DFT results

Within GGA-PBE, Ni3PtFe3 in R3m (+2.4% biaxial strain in the (0001) plane, other dimensions held) (remark: doubtful) is found to have an energy relative to the unstrained cell of 17.76 meV/atom. Within PBE+U, V3Li2SbO8 in R-3m is found to have a calculated gap between filled and empty bands at the mesh's k-points, which can be wider than the band gap (0 if under 0.1 eV) of 1.91 eV. wurtzite AlN in P63mc (+1.2% shear strain between [0001] and [11-20]) was studied in MEAM (force field), where its energy relative to the unstrained cell equals 0.324 meV/atom and its shear stress equals 0.829 GPa. SnCuAuIn in P3m1 was studied in MACE-MPA-0 (machine-learned potential), where its shear modulus (Hill average) equals 18.89 GPa, its Young's modulus (Hill average) equals 51.99 GPa, its elastic constant C11 equals 85.70 GPa, its elastic constant C12 equals 64.39 GPa, its elastic constant C13 equals 50.62 GPa and its elastic constant C33 equals 129.5 GPa. Within GGA-PBE, ordered Sn1.5Ge1.5As4 in R3 is found to have a lowest optical phonon at the zone centre (negative if imaginary) of 32.40 cm⁻¹. Within MACE-MPA-0 (machine-learned potential), AlInO3 in P63/mmc (-2% biaxial strain in the (0001) plane) is found to have a volume of 11.0 Å³ per atom. Within rev-vdW-DF2, ordered MoS0.25Se1.75 in Pm (-0.75% biaxial strain in the (001) plane) is found to have a volume of 19.9 Å³ per atom. Within HSEsol, ordered Ti0.25Zr0.75O2 in C222 is found to have a calculated smallest direct gap of 4.442 eV. NbGaS4 in P2/m (-1.5% biaxial strain in the (100) plane) was studied in HSE03 (remark: doubtful: the step to a band edge, which was taken from another method's bands, may not hold here), where its calculated band gap equals 0.00 eV. Within GGA-PBE, γ-Nb5Si3 is found to have a density of states within about 0.4 eV of the Fermi level of 0.706 states/eV per atom. 1T-SnSSe was studied in PBE+D3(BJ), where its shear modulus (Hill average) equals 21.18 GPa, its Young's modulus (Hill average) equals 52.81 GPa, its elastic constant C11 equals 113.1 GPa, its elastic constant C12 equals 30.58 GPa and its elastic constant C13 equals 15.39 GPa. FeCrSr2O5 in Fmm2 was studied in PBE+U, where its energy of formation equals -2.47 eV per atom. Within SevenNet-0 (machine-learned potential), AlTi2La3O9 in P-3m1 (+4.5% shear strain between [0001] and [11-20]) is found to have an energy relative to the unstrained cell of -0.384 meV/atom and a shear stress of 2.428 GPa. Sn5Ge7 in C2 (+3% biaxial strain in the (010) plane, other dimensions held) was studied in r²SCAN, where its energy relative to the unstrained cell equals 13.56 meV/atom and its mean in-plane stress, positive in tension equals 2.883 GPa. TlAgSe in Pnma was studied in r²SCAN, where its elastic Debye temperature equals 141.2 K. Within GFN1-xTB (tight binding), TiO2 in P3221 (+1.6% biaxial strain in the (0001) plane) (remark: without LO-TO splitting) is found to have a top optical phonon of 825 cm⁻¹. In experiments on unstrained TiO2 (rutile, P42/mnm), the highest zone-centre phonon is 826 cm⁻¹ (Raman-active B2g mode). Within rSCAN, TiWSi4 in Amm2 (-3.6% uniaxial strain along [001]) is found to have a density of states within about 0.2 eV of the Fermi level of 0.445 states/eV per atom. cubic ZnS was studied in Stillinger-Weber (force field), where its bulk modulus equals 79 GPa. When ZnS (F-43m) is measured, the bulk modulus is 77.1 GPa (sphalerite, 298 K, adiabatic). Within HSE06@PBE, a sheet of GaS is found to have an electron affinity of 3.49 eV. Within revTPSS, SnNb2S in Imm2 is found to have a density of states within about 0.2 eV of the Fermi level of 0.409 states/eV per atom and a mean Fermi velocity of 3.503 10⁵ m/s. AlGaNP in P3m1 (-2% biaxial strain in the (0001) plane) was studied in LDA, where its lattice constant a equals 3.386 Å, its lattice constant c equals 11.49 Å, its density equals 4.126 g/cm³, its mean distance to the nearest neighbour equals 2.039 Å, its shortest distance from Ga to its first shell of neighbours equals 1.958 Å and its longest distance from Ga to its first shell of neighbours equals 2.301 Å. Within GGA-PBE, Na3ClI2 in P-3m1 is found to have a static permittivity of 8.3. ordered Zr0.25Ti0.75N in C2/m (+1% biaxial strain in the (010) plane) was studied in GGA-PBE, where its longest distance from Ti to its first shell of neighbours equals 2.274 Å and its strain normal to the (010) plane equals -0.637 %. Ni5PdFeMn in Immm (+2.4% biaxial strain in the (010) plane, other dimensions held) was studied in GGA-PBEsol, where its density of states within about 0.2 eV of the Fermi level equals 0.759 states/eV per atom, its spin polarisation near the Fermi level equals -42.07 %, its largest spin moment on one atom equals 3.313 μB, its energy relative to the unstrained cell equals 18.41 meV/atom and its mean in-plane stress, positive in tension equals 10.35 GPa.